{"compound": "alpha-quartz SiO2", "system": "Sn atom occupying a Si lattice site neighboring a Si vacancy defect (Sn_Si–Vac_Si), N↑ − N↓ equivalent to 1 μB at q = -1 and 0 μB at q = -2, higher-lying local minimum at q = -2", "method": "HSE06 hybrid DFT", "remark": "the same atoms are lower as another defect; it has rearranged away from the named sites", "mass-weighted displacement ΔQ between the charge states (-1/-2) [amu^½ Å]": 8.77, "largest displacement of an atom between the charge states (-1/-2) [Å]": 1.09}
{"compound": "Ruddlesden-Popper-type Sr5Ti4O13 with 1 K and 1 Ta substituting for Sr and Ti, respectively, per 2 formula units", "system": "most stable arrangement identified, C2 cell fully relaxed at 0 GPa", "method": "HSE06 on r²SCAN+rVV10 geometries", "remark": "not checked against measurements", "calculated band gap [eV]": 3.4}
{"compound": "initially bare MgO(100), then modified (O replaced by 2 F: 5.7 per nm²)", "system": "recoil ejection of MgF4 from the surface, kick along the outward normal to the group MgF4 as a whole with ligands that it shared with its neighbours, which has 1 Mg-O and 8 F-Mg bonds to the surface and whose Mg lies 0.16 Å below the highest atom, 1.41 nm² cell at 0 K", "method": "RPBE on r²SCAN geometries", "remark": "not checked against measurements", "frozen-atom removal energy (to take neutral MgF4 far away with every atom frozen) [eV]": 15.10}
{"compound": "substitutional Sb on the W site in amorphous W64B20N16", "system": "averaged over sites", "method": "RPBE on r²SCAN geometries", "remark": "not checked against measurements; a learned potential made the glass; other atoms move most in some hops; some hops don't start from their lowest state; only 2 sites gave a value; sites were chosen for an easy hop of the host's atom", "barrier to hop into a neighbouring W vacancy [eV]": 0.14}
{"compound": "initially bare Ru(10-10), after adsorbing 4.4 I per nm²", "system": "removal of one surface atom as RuI4(g), 0.92 nm² cell", "method": "RPBE//r²SCAN+rVV10", "remark": "not checked against measurements; an upper bound; r2SCAN+rVV10's magnetism here may be an artefact", "removal energy (at the easiest site found, with any ligands taken from the surface) [eV]": 8.86}
{"compound": "non-crystalline In-Zn oxide of metal composition In:Zn = 2:1", "system": "O atom (bonded to 2 In and 1 Zn at 2.02 to 2.34 Å), undefected host, quenched structure no. 6", "method": "r²SCAN with semicore states", "remark": "such values missed their lab check; a learned potential made the glass", "quadrupole coupling C_Q of ¹⁷O [MHz]": -5.16}
{"compound": "Al", "space_group": "Fm-3m", "system": "decohesion at a (111) layer of interstitial boron atoms, boron sheet concentration 3.63/nm², equivalent to 1 in every 4 primitive planar cells, neutral supercell, split at an interlayer distance of 2.30 Å", "method": "PBEsol on rescaled r²SCAN geometries", "remark": "not checked against measurements", "change in the relaxed work of separation per B atom (its segregation energy from the crystal to the new surface, negative if it embrittles) [eV]": -0.05, "relative change in the relaxed work of separation (from the pure crystal's) [%]": -1.6, "relaxed work of separation (both faces together) [J/m²]": 1.924}
{"compound": "wurtzite AlN", "space_group": "P63mc", "system": "Mg atom occupying an Al lattice site neighboring a Mg atom occupying an Al lattice site (Mg_Al–Mg_Al), charge +1, spin 3/2, about C1 symmetry, nucleus: Mg with 4 N at 1.97 to 2.13 Å, part of the defect, 2.05 Å from the atom with the most spin", "method": "HSE06 hybrid DFT", "quadrupole coupling eQVzz/h of ²⁵Mg [MHz]": -13.8, "field-gradient asymmetry η": 0.88, "net spin on the atom (in its Voronoi cell) [electrons]": 0.041, "net s spin on the atom (in its PAW sphere) [electrons]": -0.006, "net p spin on the atom (in its PAW sphere) [electrons]": 0.015, "net d spin on the atom (in its PAW sphere) [electrons]": 0.010}
{"compound": "V interstitial in a-W50Si20N30", "system": "starting positions at the largest voids, after relaxation, mean over sites", "method": "r2SCAN meta-GGA", "remark": "this method missed its lab check; a learned potential made the glass; the glass settled further at some sites; single hops understate the barrier to diffusion", "barrier of the easiest single hop [eV]": 1.57, "solution energy at the easiest hop's saddle (against bulk V) [eV]": 0.67}
{"compound": "diffusion of the pair of substitutional Cl and a vacancy on Ru sites along the Σ5 (310)[001] symmetric tilt grain boundary in CsCl-type RuAl", "method": "DFT (PBEsol)", "remark": "not checked against measurements", "segregation energy from the same defect in bulk RuAl (negative if bound) [eV]": -2.50}
{"compound": "m-ZrO2", "system": "Mg atom occupying a Zr lattice site (Mg_Zr), M_tot = 2 μ_B at q = +2, M_tot = 1 μ_B at q = +1", "method": "HSE06 hybrid DFT", "remark": "the same atoms are lower as another defect; from an extrapolated curve; such values missed their lab check", "relaxation energy (charge +2, from the geometry of charge +1) [eV]": 1.01, "Huang Rhys factor (charge +2, from the geometry of charge +1)": 26}
{"compound": "InN", "space_group": "P63mc", "system": "WZ, [0001] tension, other σij = 0", "method": "r2SCAN meta-GGA", "volume change (at 15% tensile strain) [%]": 9.5, "volume change (at 16.3% tensile strain) [%]": 10.9, "volume change (at 16.9% tensile strain) [%]": 11.6, "volume change (at 17.5% tensile strain) [%]": 12.2, "volume change (at 18.1% tensile strain) [%]": 13.0, "volume change (at 18.8% tensile strain) [%]": 13.8}
{"compound": "amorphous mixed oxide of indium, gallium and zinc in the atomic proportions 2:2:1", "system": "O atom (neighbours Ga at 1.86 Å (which has 4 O), Ga at 1.87 Å (4 O), In at 2.17 Å (6 O)), melt-quench model no. 8, without defects, 1 eV smearing, energy calibration from the experimental ZnO peak position", "method": "r²SCAN with a full core hole", "remark": "such values missed their lab check; a learned potential made the glass", "onset of the O K-edge absorption (where the cross-section reaches 0.25 Mb) [eV]": 532.30, "centroid of the O K-edge absorption (over 528 to 548 eV) [eV]": 538.60, "peak energy of the O K-edge absorption (1st of 2 peaks) [eV]": 535.6, "peak energy of the O K-edge absorption (2nd of 2 peaks) [eV]": 538.7}
{"compound": "first intermediate for cleavage by aqueous F⁻ of the Si–O bond joining SiF3 to OSi(OH)3 in a SiO2 cluster model", "system": "4 further explicit waters, etchant at 1 mol/L, associative path; at this point: adduct", "method": "ωB97M-V/SMD//B3LYP-D4", "Si-O Wiberg bond order (bond to the leaving group)": 0.70, "intrinsic atomic orbital charge on the central Si [e]": 2.05, "intrinsic atomic orbital charge on the leaving O [e]": -1.03}
{"compound": "Si-I", "system": "Te at a substitutional site neighboring Te at a substitutional site (Te_Si–Te_Si), charge +1, spin 1/2, about C3v symmetry, nucleus: Te with 3 Si at 2.56 to 2.57 Å, part of the defect, 2.56 Å from the atom with the most spin", "method": "PBEsol on HSE06 geometries", "remark": "probably depends on the cell's size; the isotropic part lacks core polarization; in a test radical the isotropic part was over 25% off the all-electron value", "isotropic ¹²⁵Te hyperfine coupling a [MHz]": -1352, "axial ¹²⁵Te hyperfine coupling b (A∥ = a + 2b) [MHz]": -32.1}
{"compound": "Ag interstitial in a-InGaZnO4", "system": "defect charge +2, ensemble average over cells", "method": "r²SCAN+rVV10 on r²SCAN geometries", "remark": "not checked against measurements; a learned potential made the glass", "barrier to migrate 10 Å from its lowest site [eV]": 2.35}
{"compound": "4H-SiC", "system": "Er atom occupying a Si lattice site (Er_Si), 4H structure, k site of the Si sublattice, defect charge +1, 2 unpaired spins, 1E20 defects/cm3, scattering by free electrons and holes omitted, mean over crystal directions", "method": "PBEsol (partly with r²SCAN force constants) + T-matrix and Boltzmann transport", "remark": "the same calculation in r2SCAN missed its lab check on dopants that give free carriers; the defect's scattering is probably a little low; leaves out scattering by the defect's spin or reorientation; rough, as its electronic state depends on the k-points; sensitive to a small gap between the defect's levels", "lattice thermal conductivity at 300 K (free paths limited by boundaries to 20 nm) [W/(m K)]": 23.6, "lattice thermal conductivity at 300 K (free paths limited by boundaries to 100 nm) [W/(m K)]": 48.7, "lattice thermal conductivity at 300 K (free paths limited by boundaries to 1000 nm) [W/(m K)]": 75.4}
{"compound": "ligand redistribution ZrF4(g) + TiCl4(g) → ZrClF3(g) + TiCl3F(g)", "method": "ωB97X-D3(BJ)", "reaction entropy at 298 K and 1 bar [J/(mol K)]": 23.8, "zero-point contribution to the reaction enthalpy [kJ/mol]": 0.5}
{"compound": "the reaction Rh(C2H4)2(acac)* → Rh(CH3C(O)CHC(CH2)O)(C2H4)2* + H* on Rh(211) precovered with 5.6 CH3 per nm²", "system": "1.78 nm² cell, acac: acetylacetonate", "method": "harmonic transition-state theory on rev-vdW-DF2", "remark": "this method missed its lab check on clean surfaces' barriers; may be too fast, as any rise to the separated fragments isn't counted", "log10 of the forward rate constant in s⁻¹ (200 °C)": 7.0, "log10 of the forward rate constant in s⁻¹ (300 °C)": 7.9, "log10 of the forward rate constant in s⁻¹ (400 °C)": 8.6, "log10 of the reaction probability per collision from the gas (300 °C, if the layer doesn't block it)": -4.4}
{"compound": "product complex for the gas-phase protonolysis reaction HfH2I2 + H2 → HfH3I + HI", "system": "S = 0", "method": "r²SCAN-D4//ωB97X-D3(BJ)", "remark": "not checked against measurements", "enthalpy at 298 K relative to the separated reactants [kJ/mol]": 162.3}
{"compound": "H-saturated Ge(110) (one H bonded to each top Ge atom) after 2.2 HCl per nm² have been adsorbed", "system": "1.36 nm² supercell", "method": "HSE06//r²SCAN+rVV10", "remark": "a rebuilt layer, which a real surface needn't reach; r2SCAN+rVV10 missed its lab check on level shifts", "shift of the vacuum level from the unmodified surface (against the potential deep in the slab) [eV]": 0.60}
{"compound": "GaN(0001) with its top Ga layer fully capped by OH and H2O in a 3:1 ratio", "system": "C atom (in C2H5Zn; bonded to 2 H, C and Zn) of the adsorbed product of the step O-H* + ZnEt2 → O-ZnEt* + C2H6, coverage = 0.95/nm2", "method": "PBEsol ΔSCF on r²SCAN+rVV10 geometries", "remark": "its lab check passed, but had no case like this; the slab has an unscreened polarization field; the surface is metastable, as it has a lower form; the slab's own field lowers the top's lines by roughly 0.2 eV against the substrate's; the product may have lower forms", "core-level C 1s binding energy (from the vacuum level of the adsorbate-free surface, calibrated to one measured line) [eV]": 288.14}
{"compound": "amorphous In-Ga oxide (In:Ga = 3:1)", "system": "O atom (neighbours Ga at 1.85 Å (which has 5 O), In at 2.05 Å (5 O), In at 2.12 Å (5 O); 2.39 Å from the defect) at an O vacancy (charge +2; the missing O was bonded to 3 In and 1 Ga; nearest metals In at 2.2 Å, Ga at 2.2 Å, In at 2.3 Å, In at 2.5 Å and In at 3.3 Å), 1 eV broadening, energy scale calibrated to ZnO's measured peak", "method": "r²SCAN with half a core hole", "remark": "not checked against measurements; a learned potential made the glass; the structure isn't a minimum in HSE06", "peak cross-section of the O K-edge absorption (1st of 4 peaks) [Mb]": 0.93, "peak cross-section of the O K-edge absorption (2nd of 4 peaks) [Mb]": 0.80, "peak cross-section of the O K-edge absorption (3rd of 4 peaks) [Mb]": 0.73, "peak cross-section of the O K-edge absorption (4th of 4 peaks) [Mb]": 0.70}
{"compound": "gas-phase reaction MgCpMe → MgCp + Me", "method": "a collision-limit estimate on ωB97M-V//PBE0-D3(BJ)", "remark": "not checked against measurements", "log10 of an upper bound on the high-pressure rate constant in s⁻¹ (200 °C)": -14.1, "log10 of an upper bound on the high-pressure rate constant in s⁻¹ (300 °C)": -8.6, "log10 of an upper bound on the high-pressure rate constant in s⁻¹ (400 °C)": -4.7}
{"compound": "perovskite SrZrO3 with 2 substitutional In_Zr and 1 V_O in 8 formula units", "system": "lowest-energy configuration found, zero stress, space group Pm", "method": "r²SCAN+rVV10", "remark": "not checked against measurements", "effective coordination number of Zr": 6, "largest displacement of Zr from its ideal site [Å]": 0.04, "mean bond length of In [Å]": 2.099, "shortest bond of In [Å]": 2.032, "effective coordination number of In": 5, "largest displacement of In from its ideal site [Å]": 0.11}
{"compound": "an extra Mg atom in amorphous Si4O5N2", "system": "charge +1, mean over cells' lowest sites", "method": "r2SCAN meta-GGA", "remark": "a learned potential made the glass", "Bader charge of Mg [e]": 1.75, "net spin moment [μB]": 1}
{"compound": "hydroxylated wurtzite ZnO(0001) (5.6 nm⁻² bridging OH)", "system": "etch step *Zn + *OH + HF(g) + HF(g) → *Zn-F + HF(g) + H2O(g) (HF turning OH into H2O, with a second HF as the proton's relay), cell area 1.08 nm²", "method": "r²SCAN+rVV10", "remark": "the polar slab has an unscreened field; the saddle covers only a later part of the step", "zero-point correction to the activation barrier (from the start of the path) [eV]": -0.02, "zero-point correction to the transition-state energy (relative to the separated reactants) [eV]": 0.20}
{"compound": "otherwise hydrogen-terminated diamond(111)", "system": "reaction H2O(g) → OH* + H* (dissociative adsorption) at two neighbouring top atoms (bare C and bare C), 0.88 nm² supercell", "method": "HSE06-D3(BJ)//r²SCAN+rVV10", "remark": "r2SCAN+rVV10 missed its lab check on barriers; a spin crossing wasn't calculated; a structure isn't fully relaxed; its electronic state is in doubt", "transition-state energy (relative to the separated reactants) [eV]": 0.42}
{"compound": "CuAl2", "space_group": "I4/mcm", "system": "Sc atom occupying a Cu lattice site (Sc_Cu)", "method": "optB86b-vdW on r²SCAN geometries", "remark": "not checked against measurements", "solution energy (against bulk Sc and bulk Cu) [eV]": 1.30}
{"compound": "gas-phase dissociative ionization e⁻ + S(OtBu)2 → S(OtBu)⁺ (as loosely held pieces) + OtBu + 2 e⁻", "method": "PBE0-D3(BJ)//ωB97X-D3(BJ)", "remark": "not checked against measurements", "thermochemical threshold energy at 0 K [eV]": 10.43}
{"compound": "amorphous In-Zn oxide (In:Zn = 1:5)", "system": "O atom (bonded to 4 Zn; 3.41 Å from the defect) at an O vacancy (charge +2; the missing O was bonded to 1 In and 3 Zn; nearest metals Zn at 2.0 Å, Zn at 2.2 Å, Zn at 2.5 Å, In at 2.6 Å and In at 3.3 Å)", "method": "LAK on r²SCAN geometries", "remark": "such values missed their lab check; a learned potential made the glass", "quadrupole coupling C_Q of ¹⁷O [MHz]": 1.90}
{"compound": "amorphous mixed oxide of indium, gallium and zinc in the atomic proportions 5:1:6", "system": "H atom (of a hydroxyl; nearest O at 0.976 and 1.74 Å; its O has Zn at 1.94 Å (which has 4 O), Zn at 1.95 Å (3 O)) at interstitial H (charge -1; as a hydroxyl; nearest metals Zn at 2.5 Å, Zn at 2.6 Å, Ga at 2.6 Å, Zn at 2.7 Å and Zn at 3.0 Å)", "method": "r2SCAN meta-GGA", "remark": "such values missed their lab check, which had only other elements; a learned potential made the glass; it may ionize in a larger cell; metals trap two of the electrons, and in HSE06 such forms are almost never as stable as charge +1; includes a lasting rearrangement of the glass", "quadrupole coupling C_Q of ²H [MHz]": 0.251, "field-gradient asymmetry η": 0.03}